Computed values

According to PBEsol+D3(BJ), $\mathrm{H_{i}}$[0] in α-cristobalite SiO$_2$ (space group #92) (supercell of 24 atoms) has a total spin magnetic moment of the cell of 1 μ_B and a largest local spin magnetic moment μ$_{spin}$ of 0.365 μ_B.

At the r2SCAN+rVV10 level, Pb-site In (In_Pb) in rhombohedral PbCdI4 (space group R-3m) (1 in 4) (remark: doubtful) shows a total spin magnetic moment of the cell of 0.930 μ_B and a largest local spin magnetic moment μ$_{spin}$ of 0.295 μ_B.

At the LDA level, a vanadium-for-molybdenum substitution in a sheet of MoSe$_2$ (dopant: V, 14.3%) (remark: doubtful: the moment doesn't fit the electron count, so bands are partly filled on this k-mesh) shows a total spin magnetic moment of the cell of 0.555 μ_B and a largest local spin magnetic moment μ$_{spin}$ of 0.224 μ_B.

At the r²SCAN level, $\mathrm{Pb_{Ag}}$ in AgSrAs (space group #194) (site fraction 1/8) (remark: doubtful: the moment doesn't fit the electron count, so bands are partly filled on this k-mesh) shows a total spin magnetic moment of the cell of 0.629 μ_B and a largest local spin magnetic moment μ$_{spin}$ of 0.111 μ_B.

According to PBE+D3(BJ), $\mathrm{V_{Al}}$[0] in AlGaLi$_2$Te$_4$ (space group #82) (supercell of 32 atoms) (remark: doubtful) has a total spin magnetic moment of the cell of 0.918 μ_B.

According to r²SCAN, $\mathrm{V_{Cl}}$[0] in CaCl$_2$ (space group #225) (supercell of 24 atoms) has a total spin magnetic moment of the cell of 1 μ_B and a largest local spin magnetic moment μ$_{spin}$ of 0.037 μ_B.

According to GGA-PBE, $\mathrm{Cr_{Mn}}$ in rutile MnF$_2$ (site fraction 1/8) has a total spin magnetic moment of the cell of 1 μ_B and a largest local spin magnetic moment μ$_{spin}$ of 4.546 μ_B.

At the GGA-PBEsol level, $\mathrm{V_{Zr}}$[0] in B3 ZrC (supercell of 32 atoms) (remark: doubtful: the moment doesn't fit the electron count, so bands are partly filled on this k-mesh) shows a total spin magnetic moment of the cell of 2.121 μ_B and a largest local spin magnetic moment μ$_{spin}$ of 0.334 μ_B.

At the GGA-PBE level, $\mathrm{Ta_{Hf}}$ (site 2 of 2) in Hf$_2$GeSiO$_8$ (space group #5) (site fraction 1/4) (remark: doubtful: it relaxed to a cell whose proportions differ from the given one's by over 8%) shows a total spin magnetic moment of the cell of 0.999 μ_B and a largest local spin magnetic moment μ$_{spin}$ of 0.712 μ_B.

According to LDA, $\mathrm{V_{Al}}$[0] in AlGaNP (space group #160) (supercell of 28 atoms) (remark: doubtful) has a total spin magnetic moment of the cell of 0.409 μ_B and a largest local spin magnetic moment μ$_{spin}$ of 0.112 μ_B.

According to RPBE, $\mathrm{Sb_{S}}$ in MnS (space group #166) (site fraction 1/14) (remark: doubtful) has a total spin magnetic moment of the cell of 0.002 μ_B and a largest local spin magnetic moment μ$_{spin}$ of 4.069 μ_B.

At the AM05 level, $\mathrm{Ta_{Hf}}$ in TiHfO$_4$ (space group #26) (site fraction 1/4) (remark: doubtful: the moment doesn't fit the electron count, so bands are partly filled on this k-mesh) shows a total spin magnetic moment of the cell of 0.778 μ_B and a largest local spin magnetic moment μ$_{spin}$ of 0.139 μ_B.